formula, system, theory, remark, result
reaction H2* → 2 H* on Al/Ir-terminated IrAl(110) precovered with 8.8 Cl per nm², 1.02 nm² cell, RPBE//rev-vdW-DF2, "the surface itself rearranges; the barrier may be too low, as DFT didn't follow the whole path", reverse activation barrier from the separately adsorbed products 2.13 eV
elementary step HCOOH* → CHOH* + O* on CH2CHCHCH2-covered Ru(0001) with 2.0 preadsorbed CH2CHCHCH2 per nm², 1.02 nm² cell, r2SCAN+rVV10//rev-vdW-DF2, the same calculation in rev-vdW-DF2 missed its lab check on clean surfaces' barriers; an adsorbed state may be short-lived, reverse activation barrier from the separately adsorbed products 1.28 eV
Si2H6* → SiH3SiH2* + H* step on an Ir(111) slab with 2.5 Me-amd per nm² already adsorbed, "1.61 nm² cell, Me-amd: N,N'-dimethylacetamidinate", r2SCAN+rVV10//rev-vdW-DF2, the same calculation in rev-vdW-DF2 missed its lab check on clean surfaces' barriers; a bond is so stretched that an adsorbate may be little more than its pieces; the saddle is mainly another motion than the bond's breaking; further bonds break past the saddle, reverse activation barrier from the separately adsorbed products 2.70 eV
adsorbed SiH4 reacting with adsorbed I to give adsorbed SiH3 plus adsorbed HI on the Si-terminated (10-12) surface of NbSi2 precovered with 5.2 I per nm², 1.53 nm² cell, rev-vdW-DF2, "this method missed its lab check on clean surfaces' barriers; the layer rearranges into a higher form than its reference, and a lower one may exist; an adsorbed state may be short-lived; the barrier may be too high, as the path starts above the reactants' lowest state", reverse activation barrier from the separately adsorbed products 1.68 eV
the reaction SiH3CH3* → CH3* + SiH3* on Ni/Si-terminated NiSi(111) precovered with 1.3 iPr-amd per nm², "1.54 nm² cell, iPr-amd: N,N'-diisopropylacetamidinate", optB88-vdW//rev-vdW-DF2, "the same calculation in rev-vdW-DF2 missed its lab check on clean surfaces' barriers; only an estimate, as no saddle converged", reverse activation barrier from the separately adsorbed products 2.26 eV; energy of the transition state relative to the gas-phase reactant 0.86 eV
surface reaction AlH(CH3)2(ads) → Al(CH3)2(ads) + H(ads) on Al/Co-terminated CoAl(110) initially covered with CH3 at 6.6 per nm², 0.91 nm² cell, RPBE//rev-vdW-DF2, "the layer rearranges into a higher form than its reference, and a lower one may exist; an adsorbed state may be short-lived", reverse activation barrier from the separately adsorbed products 0.03 eV
reaction of adsorbed H2O2 with adsorbed O to give adsorbed OOH and adsorbed OH on Mo(110) pre-covered with 10.7 O atoms per nm², 1.12 nm² cell, r2SCAN+rVV10//rev-vdW-DF2, "the same calculation in rev-vdW-DF2 missed its lab check on clean surfaces' barriers; a bond is so stretched that an adsorbate may be little more than its pieces; a pose with a barely broken bond is lower; includes a transfer of charge that depends on the cell, and is probably overstated; an adsorbed state may be short-lived; the layer has a lower arrangement that the search missed; the layer rearranges into a higher form than its reference, and a lower one may exist; only an estimate, as no saddle converged", reverse activation barrier from the separately adsorbed products 1.14 eV
the reaction SiH3Cl* → SiH2Cl* + H* on Ru/Si-terminated CsCl-type RuSi(110) precovered with 7.2 Cl per nm², 0.97 nm² cell, optB88-vdW//rev-vdW-DF2, "the same calculation in rev-vdW-DF2 missed its lab check on clean surfaces' barriers; the surface itself rearranges; the layer rearranges into a higher form than its reference, and a lower one may exist", "reverse activation barrier from the separately adsorbed products 0.37 eV; energy of the transition state relative to the gas-phase reactant -0.48 eV; energy of the transition state less that on the clean surface, both relative to the gas 0.69 eV"
reaction Si3H8* → SiH3SiH2* + SiH3* on Ni-terminated δ-Ni2Si(100) (axes b < a < c) precovered with 5.7 CO per nm², 1.05 nm² cell, RPBE//rev-vdW-DF2, "the layer rearranges into a higher form than its reference, and a lower one may exist; the barrier may be too high, as the path starts above the reactants' lowest state", reverse activation barrier from the separately adsorbed products 2.11 eV
reaction SiH2I2* → SiHI2* + H* on Si-terminated PtSi(011) (axes b < a < c) precovered with 3.8 CH3 per nm², 1.58 nm² cell, RPBE//rev-vdW-DF2, -, reverse activation barrier from the separately adsorbed products 1.34 eV
H transfer to the surface (Si3H8* → SiH3SiHSiH3* + H*) on the Si-terminated Mo3Si(110) slab with a preadsorbed Br layer of 7.4 atoms nm⁻², 1.35 nm² cell, r2SCAN+rVV10//rev-vdW-DF2, "the same calculation in rev-vdW-DF2 missed its lab check on clean surfaces' barriers; the layer rearranges into a higher form than its reference, and a lower one may exist; the saddle has no imaginary mode on a rigid slab", reverse activation barrier from the separately adsorbed products 0.44 eV
dissociation of Si3H8* into SiH3SiH2SiH2* and H* on the Si-terminated (112) surface of tetragonal WSi2 precovered with 9.6 Si/nm², 1.24 nm² cell, optB88-vdW//rev-vdW-DF2, the same calculation in rev-vdW-DF2 missed its lab check on clean surfaces' barriers; the surface itself rearranges, reverse activation barrier from the separately adsorbed products 1.20 eV
elementary step CH3CH2I* → CH3CHI* + H* on CH2CHCH2-covered Rh(111) with 3.0 preadsorbed CH2CHCH2 per nm², 1.01 nm² cell, optB88-vdW//rev-vdW-DF2, "the same calculation in rev-vdW-DF2 missed its lab check on clean surfaces' barriers; the layer rearranges into a higher form than its reference, and a lower one may exist; an adsorbed state may be short-lived; the barrier may be too high, as the path starts above the reactants' lowest state", reverse activation barrier from the separately adsorbed products 0.58 eV
surface reaction SiHCl3* → SiHCl2* + Cl* on silicon-terminated CoSi2(111) precovered with 6.3 CH2CHCH2/nm², 1.12 nm² cell, rev-vdW-DF2, "this method missed its lab check on clean surfaces' barriers; the surface itself rearranges; the layer rearranges into a higher form than its reference, and a lower one may exist; an adsorbed state may be short-lived; the search may have missed a lower arrangement of the layer; the barrier may be too low, as DFT didn't follow the whole path", reverse activation barrier from the separately adsorbed products 2.01 eV